At the rVV10 level, monoclinic TaCl3Br in C2/m shows an average electron effective mass of 1.99 mₑ.

At the GGA-PBEsol level, monoclinic Ca5B3O9F in Cm (+4.5% [100]/[010] shear strain) shows an average electron effective mass of 0.57 mₑ.

According to PBEsol+D3(BJ), Ge2H6O2S in Cmcm has an average electron effective mass of 0.77 mₑ.

According to LDA, Zn2Ge3O8 in C2/m has an average electron effective mass of 0.27 mₑ.

At the GGA-PBEsol level, orthorhombic NaIn2Br3 in Immm shows an average electron effective mass of 0.39 mₑ.

According to GLLB-SC, Ga4SiC4 in P63mc (+1.5% biaxial strain in the (0001) plane, other dimensions held) has an average electron effective mass of 0.27 mₑ.

According to TM, Mn4Si7 in P-4c2 (-0.8% uniaxial strain along [001]) (remark: doubtful: the result may have an error that comes from the set-up or the analysis) has an average electron effective mass of 2.89 mₑ.

At the HSE06+D3 level, COSe in R3m (+4.5% biaxial strain in the (10-10) plane) shows an average electron effective mass of 1.46 mₑ.

At the r²SCAN level, monoclinic SrPb2SnTe3S in Pm shows an average electron effective mass of 0.34 mₑ.

According to r2SCAN+rVV10, Pb5CdS3Te3 in P3m1 has an average electron effective mass of 0.27 mₑ.

At the HSE level, 36H-SiC in P3m1 shows an average electron effective mass of 0.48 mₑ. When SiC (alpha, wurtzite, P63mc) is measured, the electron mass is 0.6 m_e (300 K).

According to LDA, Li8ZrSnO8 in Amm2 has an average electron effective mass of 0.68 mₑ.

At the MS-PBEl level, orthorhombic K3BrI2 in Imm2 shows an average electron effective mass of 0.50 mₑ.

At the HSE level, tetragonal Ba2La2O5 in P4/mmm shows an average electron effective mass of 0.41 mₑ.

According to r²SCAN, rhombohedral BaAl2TiO6 in R-3 (remark: doubtful) has an average electron effective mass of 2.62 mₑ.

At the r2SCAN+D3(BJ) level, triclinic C17H22B10 in P-1 (pressure: 6 GPa) (remark: doubtful) shows an average electron effective mass of 2.47 mₑ.

At the rev-vdW-DF2 level, monoclinic SOI2 in P2_1/m shows an average electron effective mass of 0.59 mₑ.

At the r²SCAN level, SrTa2O6 in P-31m (-1.2% biaxial strain in the (10-10) plane) (remark: doubtful) shows an average electron effective mass of 1.53 mₑ.

According to GGA-PBEsol, monoclinic Ag3P11 in Cm ((001) in-plane biaxial strain of -1.5%) has an average electron effective mass of 0.44 mₑ.

At the LDA level, hexagonal ZrS2 in P6_3mc ((0001) in-plane biaxial strain of -1%) (remark: doubtful: differences from other cells or methods may come from unequal k-meshes, smearings or other settings) shows an average electron effective mass of 0.65 mₑ.

According to r2SCAN+D3(BJ), triclinic C9H4Cl3IO in P-1 (pressure: 1.5 GPa) (remark: doubtful) has an average electron effective mass of 2.34 mₑ.

At the mBJ level, rhombohedral Mg2ScBiO6 in R3 shows an average electron effective mass of 0.89 mₑ.

According to HSE, orthorhombic Pb2ZrSnO6 in Pmm2 has an average electron effective mass of 0.34 mₑ.

At the MS2 level, hexagonal BN ((0001) in-plane biaxial strain of -1.5%) shows an average electron effective mass of 0.53 mₑ.

According to WC, vacancy-ordered double perovskite Rb2SnCl6 has an average electron effective mass of 0.44 mₑ.

At the HSE level, orthorhombic Sc2S3 in Fddd (remark: doubtful) shows an average electron effective mass of 0.45 mₑ.

At the r²SCAN level, trigonal Li2C2N2TeSe in P3m1 shows an average electron effective mass of 1.35 mₑ.

At the rev-vdW-DF2 level, HgGaBr4 in P-1 shows an average electron effective mass of 0.99 mₑ.

According to HSE, wurtzite-derived Mg2PN3 ((100) in-plane biaxial strain of -1.2%) has an average electron effective mass of 0.41 mₑ.

At the HSEsol level, trigonal ordered Cs0.5K2.5P in P3m1 shows an average electron effective mass of 0.19 mₑ.

At the r2SCAN+D3(BJ) level, C3H6O in P21/c (at 3 GPa) (remark: doubtful) shows an average electron effective mass of 2.71 mₑ.

According to GGA-PBEsol, rhombohedral Mg5SSeTe3 in R3m has an average electron effective mass of 0.20 mₑ.